| Compound | System | Method | Remark | Result |
|---|---|---|---|---|
| monoclinic Hf0.5Zr0.5O2 of space group P21/c doped with La (6.25% of cation sites) and Si (3.12% of cation sites), compensated by vacancies on 1.56% of O sites | fully relaxed, single Zr15Hf14La2SiO63 SQS | r2SCAN | - | ⟨ε^S⟩, static relative permittivity 19.9; lowest eigenvalue of the clamped static dielectric tensor 16.6; middle eigenvalue of the static dielectric tensor at fixed strain 20.3; largest principal static relative permittivity ε^S 22.7 |
| Si (silicon) | C_i-B_Si, charge 0, C2v symmetry, local vibrational mode: the highest of 4, mainly a stretch of C-B | r2SCAN | - | harmonic frequency 1161 cm-1; vibrational wavenumber in the harmonic approximation using a cell with 64 sites and a single k point 1163 cm-1; vibrational frequency in the harmonic approximation with the defect's C labelled as ¹³C rather than ¹²C 1139 cm-1; harmonic LVM frequency for ¹⁰B instead of ¹¹B at the defect B site 1190 cm-1 |
| OH-terminated amorphous Al2O3 (7.2 OH nm⁻²) | reaction C5H9O2* + H2 → tBuCOOH + H* at a full inhibitor layer of pivalic acid (bound by tBuCOOH + OH* → C5H9O2* + H2O; 3.6 per nm²), 1.11 nm² surface unit cell, gas-phase pressure of 10 Pa | transition-state theory on r²SCAN+rVV10 | this method missed its lab check on layers' densities and losses; one patch of a glass that a learned potential made; the slab has a lower form | Arrhenius activation energy for product desorption into the gas phase at 250 °C 1.24 eV; log10(ν_des / s⁻¹) of the gaseous product at 250 °C 19.3; log10 of the desorption rate constant of the gaseous product in s⁻¹ at 250 °C 7.3 |
| dried amorphous SiO2, with strained, exposed Si and 1.4 free OH per nm² | O atom (in CH3O3S; bonded to S; one of 2 alike) of reacted MeSO3H (split into CH3O3S (on Si) and H (on O)), coverage 0.69 per nm² | r²SCAN+rVV10 | one small patch, and a learned potential made the glass; the surface is metastable, as it has a lower form; other products may be lower | d_O-S 1.43 angstrom; height above the topmost non-hydrogen atom of the adsorbate-free surface 0.6 angstrom |